Computed values

Calculations on HfTi2VO8 [Cm] (under biaxial strain of +1.5% in the (001) plane) with GGA-PBE yield a distance from Hf to its farthest first-shell neighbor of 2.260 Å and a strain perpendicular to the (001) plane of -1.079 %.
With GGA-PBEsol, we obtain for HfTiV2O8 [C222] (under biaxial strain of -1.5% in the (010) plane) a distance from Hf to its farthest first-shell neighbor of 2.120 Å and a strain perpendicular to the (010) plane of 2.458 %.